Crystal  Space group  System  Functional  Calculated E_gap [eV]
GaAl2NP2  Imm2  -  r2SCANh  1.37
NiPt₂Y₃(110)  #123  12.1 Å film  DFT-PBEsol  0.00